DFT results

formula & space group & case & functional & remark & emission width at 300 K (electron capture at charge +1) [eV] \\
\hline
B4 Ca1 S7 & Pmn21, orthorhombic & B_{S} defect, Wyckoff position 4b at (0.24, 0.84, 0.51) & r2SCAN with HSE06 band edges & further charges may be stable & 0.66 \\